DFT results

With r²SCAN on HSE06 geometries, we obtain for Ge on Si's site next to O on N's site in beta-Si3N4 in P63/m (charge 0, spin 1/2, on the N site with 3 Si at a mean 1.73 Å, about Cs symmetry, nucleus: N with 3 Si at 1.74 Å, 3.76 Å from the atom with the most spin) (remark: this charge is never the stable one; in a test radical the isotropic part was over 25% off the all-electron value) a ¹⁴N isotropic hyperfine coupling constant of 1.67 MHz and a ¹⁴N dipolar HFCC A_dip (A∥ = A_iso + 2A_dip) of 0.81 MHz.
Calculations on substitutional Zn on the Si site in Si2N2O in Cmc21 (charge -1, spin 1/2, about C1 symmetry, nucleus: N with 2 Si at 1.65 to 1.67 Å and 1 Zn at 1.93 Å, 3.02 Å from the atom with the most spin) with PBEsol on HSE06 geometries yield a ¹⁴N isotropic hyperfine coupling constant of 15.8 MHz, a ¹⁴N dipolar HFCC A_dip (A∥ = A_iso + 2A_dip) of 4.54 MHz, an e²Qq/h (¹⁴N) of -1.90 MHz and a N↑ − N↓ in the atom's Voronoi cell of 0.093 electrons.
Calculations on an O interstitial in GaN (charge -1, spin 1/2, about Cs symmetry, nucleus: N with 4 Ga at 1.91 to 2.00 Å, 2.55 Å from the atom with the most spin) with r²SCAN on HSE06 geometries (remark: this charge is never the stable one; in a test radical the isotropic part was over 25% off the all-electron value) yield a ¹⁴N isotropic hyperfine coupling constant of 28.9 MHz and a ¹⁴N dipolar HFCC A_dip (A∥ = A_iso + 2A_dip) of 5.01 MHz.
With HSE06 hybrid DFT, we obtain for substitutional Si on the N site in AlN (charge +2, spin 3/2, about C3v symmetry, nucleus: N with 4 Al at 1.86 to 1.91 Å, 2.94 Å from the atom with the most spin, mean of 3 alike) a ¹⁴N isotropic hyperfine coupling constant of 5.83 MHz, a ¹⁴N dipolar HFCC A_dip (A∥ = A_iso + 2A_dip) of 1.84 MHz, an e²Qq/h (¹⁴N) of -0.29 MHz, a η of 0.32, a N↑ − N↓ in the atom's Voronoi cell of 0.104 electrons and a local s-channel spin population (PAW-sphere projection) of 0.007 electrons.